Computed values

* ScGeSb3Te7 (P3m1), neutral Te vacancy (site 7 of 7), 36-atom cell: r²SCAN (remark: doubtful) M_tot per cell 0.217 Bohr magnetons, maximum spin magnetic moment on a single atom 0.043 Bohr magnetons
* W (Pm-3n), Ni substituting for W (12-fold site), 1 in 32: r²SCAN energy of substitution 0.5 eV
* monoclinic Hf2 In1 Te4 (P2/m), neutral In-on-Hf antisite (site 2 of 2), 28-atom host supercell: r2SCAN+SOC electronic density of states near the Fermi level (within about 0.4 eV) 0.328 states/eV per atom
* cubic As1 Ba2 (Fm3̄m), (110) surface, 10.9-Å-thick slab: HSE theoretical energy band gap 0.0 eV
* tetragonal Fe1 In2 Se4 (I4̄2m), (101) surface, 10.3-Å-thick slab: LDA (remark: doubtful: it includes the strain energy of another functional's geometry) γ_surf 0.6 J m⁻²
* Ti2In3 (P4/m): PET-OMat-S (machine-learned potential) Voigt–Reuss–Hill shear modulus 44.75 GPa, E_VRH 114.1 GPa, elastic constant C11 136.7 GPa, elastic constant C12 51.22 GPa, elastic constant C13 67.33 GPa, elastic constant C33 115.1 GPa
* orthorhombic Fe3 Pd2 Pt1 (Pmmm), neutral Pd monovacancy, 36-atom host supercell: r²SCAN electronic density of states near the Fermi level (within about 0.4 eV) 0.666 states/eV per atom, spin polarization near the Fermi level -60.76 %, M_tot per cell 63.23 Bohr magnetons, maximum spin magnetic moment on a single atom 3.317 Bohr magnetons
* YSi3 (I4/mmm), Ca substituting for Y (17-fold site), 1 in 8: PBEsol+SOC (remark: doubtful) energy of substitution 0.7 eV
* hexagonal Hf5 Si3 (P6₃/mcm), Rh incorporated on the Hf sublattice (15-fold site), 1 out of 20: HISS electronic density of states near the Fermi level (within about 0.4 eV) 0.370 states/eV per atom
* tetragonal Co1 Ni2 W1 (I4̄m2), neutral Ni monovacancy (site 1 of 2), 32-atom host supercell: r2SCAN-L electronic density of states near the Fermi level (within about 0.4 eV) 0.775 states/eV per atom
* monoclinic S3 Zr1 (P2₁/m), Zn incorporated on the Zr sublattice, 1 out of 8: r2SCAN+rVV10 cell parameter a 5.165 Å, b 3.631 Å, unit-cell parameter c 9.301 Å, average bond length at the dopant site (8 nearest neighbors) 2.854 Å, relative change in mean atomic volume 3.280 %
* trigonal Al3 Ru6 Ta1 Ti2 (P3̄m1), neutral Ti-on-Al antisite (site 1 of 2), 36-atom supercell, elemental reference states: PET-OMat-S (machine-learned potential) E_f -0.2 eV